According to rev-vdW-DF2//r2SCAN+rVV10, the reaction Ru(acac)3 → C15H20O6Ru* + H* (by C-H scission; Ru(acac)3 = tris(acetylacetonato)ruthenium) on clean Cu(111) surface (1.48 nm² supercell) (remark: not checked against measurements) has a reaction energy from the separated reactants to the adsorbed products of -0.46 eV.
According to optB88-vdW//r2SCAN+rVV10, the reaction [C4H9S]* + MoO2Cl2 → Cl* + [C4H9S]MoO2Cl* at a full inhibitor layer of butanethiol (bound by BuSH + OH* → C4H9S* + H2O; 3.8 per nm²), less one molecule per cell, on OH-terminated monoclinic HfO2(-111) (2.3 terminal and 2.3 bridging OH nm⁻²) (1.31 nm² supercell) (remark: not checked against measurements; in the adsorbed product the ligand only bridges to the surface) has a reaction energy from the separated reactants to the adsorbed products of -1.71 eV.
At the r2SCAN+rVV10 level, the reaction MoCp2H2 → MoH(C5H5)2* + H* (MoCp2H2 = bis(cyclopentadienyl)dihydridomolybdenum) at a full inhibitor layer of aniline (bound by aniline → C6H6N* + ½ H2; 2.7 per nm²), less one molecule per cell, on clean W(110) surface (1.48 nm² supercell) (remark: not checked against measurements; other bonds change too) shows a reaction energy from the separated reactants to the adsorbed products of -2.02 eV.
According to ωB97M-V//r2SCAN+rVV10, the reaction O-H* + Mo(MeCp)(CO)2(NO) → O-Mo(CO)2(NO)* + MeCpH (Mo(MeCp)(CO)2(NO) = dicarbonyl(methylcyclopentadienyl)(nitrosyl)molybdenum) at a full inhibitor layer of bis(dimethylamino)dimethylsilane (bound by SiMe2(NMe2)2 + H* → SiC4H12N* + C2H7N; 2.1 per nm²), less one molecule per cell, on amorphous SiO2 surface with an OH density of 4.1 nm⁻² (1.45 nm² supercell) (remark: not checked against measurements; one patch of a glass that a learned potential made; the reference layer relaxed to a lower form; the slab has a lower form) has a reaction energy from the separated reactants to the adsorbed products of 0.07 eV and a reaction energy to the fully separated products, referenced to the separated reactants of 1.36 eV.
According to optB88-vdW//r2SCAN+rVV10, the reaction Ru(tmm)(CO)3 → Ru(tmm)(CO)2* + CO* (Ru(tmm)(CO)3 = tricarbonyl(trimethylenemethane)ruthenium) at a full inhibitor layer of benzenethiol (bound by PhSH → C6H5S* + ½ H2; 1.9 per nm²), less one molecule per cell, on clean Ru(0001) surface (1.57 nm² supercell) (remark: not checked against measurements; the inhibitors move aside, over an unknown barrier) has a reaction energy from the separated reactants to the adsorbed products of -3.31 eV.
At the HSE06-D3(BJ)//r2SCAN+rVV10 level, the reaction [C4H9O3P]H* + Hf(NMe2)4 → [C4H9O3P]Hf(NMe2)3* + HNMe2 (Hf(NMe2)4 = tetrakis(dimethylamido)hafnium) at a full inhibitor layer of butylphosphonic acid (bound by BuPO3H2 + OH* → PC4H10O3* + H2O; 3.4 per nm²), less one molecule per cell, on amorphous MoO3 with 4.1 OH per nm² (a model of molybdenum's native oxide) (1.46 nm² cell) (remark: not checked against measurements; its electronic state is in doubt; may be too low, as electrons probably enter the slab's coarsely sampled conduction band; one patch of a glass that a learned potential made; the reference layer relaxed to a lower form) shows a reaction energy from the separated reactants to the adsorbed products of -3.27 eV and a reaction energy to the fully separated products, referenced to the separated reactants of -1.95 eV.
At the HSE06-D3(BJ)//r2SCAN+rVV10 level, the reaction O-H* + MoO2Cl2 → O-MoO2Cl* + HCl at a full inhibitor layer of pinacolborane (bound by HBpin + H* → BC6H12O2* + H2; 2.7 per nm²), less one molecule per cell, on amorphous Al2O3 with 7.2 OH per nm² (1.11 nm² cell) (remark: not checked against measurements; one patch of a glass that a learned potential made; other bonds change too; the slab has a lower form) shows a reaction energy from the separated reactants to the adsorbed products of -1.67 eV and a reaction energy to the fully separated products, referenced to the separated reactants of -0.92 eV.
At the RPBE//r2SCAN+rVV10 level, the reaction N-H* + MoOCl4 → N-MoCl4(OH)* on TiN(111) fully covered by NH groups sitting where the next N atoms would be (0.93 nm² supercell) (remark: not checked against measurements) shows a reaction energy from the separated reactants to the adsorbed products of 0.33 eV.
At the r2SCAN+rVV10 level, the reaction Hf(NEtMe)4 → Hf(NEtMe)3* + NEtMe* (opening one of the surface's Si-Si bonds; Hf(NEtMe)4 = tetrakis(ethylmethylamido)hafnium) on Si(100)-(2×1), with one Cl on each dimer atom (1.18 nm² cell) (remark: not checked against measurements) shows a reaction energy from the separated reactants to the adsorbed products of 1.43 eV.
According to optB88-vdW//r2SCAN+rVV10, the reaction N-H* + Ru(EtCp)2 → N-Ru(EtCp)* + EtCpH (Ru(EtCp)2 = bis(ethylcyclopentadienyl)ruthenium) on F/NH-terminated amorphous Si3N4 (4.3 F nm⁻², 4.3 NH nm⁻²) (1.16 nm² supercell) (remark: not checked against measurements; its edge-sharing tetrahedra may be unusually reactive; one patch of a glass that a learned potential made; the slab has a lower form) has a reaction energy from the separated reactants to the adsorbed products of 0.31 eV, a reaction energy to the fully separated products, referenced to the separated reactants of 2.11 eV and a gaseous product desorption energy of 1.80 eV.